Crystal  Theory  Remark  Electron barrier [eV]  Hole barrier [eV]
TiRe/β-Ga2O3(001) metal-semiconductor junction  r²SCAN with HSE06 band edges  this method failed its lab check  -0.01  4.20
amorphous Be0.8Ti0.2O1.2 on InGaAs2  r²SCAN with hybrid band edges  a learned potential made the glass; this method failed its lab check  2.353  3.252